Computed values

| Formula | System | Method | Remark | Result |
|---|---|---|---|---|
| a free-standing (001) film of 4 cation layers cut from monoclinic (P21/c) ZrO2 | with 2 H2O taken up on each face per 27 Å² cell | LDA on r2SCAN+rVV10 geometries | the same calculation in r2SCAN+rVV10 missed its lab check | surface energy per unit area (mean of both faces, relative to the crystal and free H2O at 0 K) -0.38 J/m2; E_ads per H2O on the clean slab (negative if exothermic) -1.838 eV |
| a free-standing (101) film of 7 cation layers cut from monoclinic (P21/c) HfO2 | bare | PBEsol on r2SCAN+rVV10 geometries | not checked against measurements | surface energy per unit area (mean of both faces) 1.76 J/m2; energy with respect to the bulk monoclinic (P21/c) phase 640.8 meV per cation; absolute value of the vacuum-level discontinuity across the film 0.00 eV |
| slab model of the tetragonal Hf0.5Zr0.5O2 (001) surface (P42/nmc, free-standing, 6 cation layers) | indexed on a 3.6 × 3.6 × 5.2 Å cell, Hf and Zr in alternate planes, at +1.5% biaxial strain, bare, held to its symmetry | r2SCAN+rVV10 | not checked against measurements; keeps its phase only while its symmetry is held | surface energy per unit area (mean of both faces, relative to the equally strained crystal) 1.70 J/m2; E_rel (ref. bulk m-phase, P21/c, at zero strain) 590.0 meV per cation; energy relative to the most stable structure found for this film 64 meV per cation; absolute value of the vacuum-level discontinuity across the film 0.00 eV |